First-principles data

* film of P4mm BaTiO3(100) on Fm-3m SnF3(100): r2SCAN+rVV10 with HSE06 band edges valence-band edge of BaTiO3 above that of SnF3 -0.89 eV, conduction-band edge of BaTiO3 above that of SnF3 -1.57 eV
* FePt5P in P4/mmm: r2SCAN+SOC magnetocrystalline anisotropy coefficient 0.62 MJ/m³, MAE 0.40 meV per magnetic atom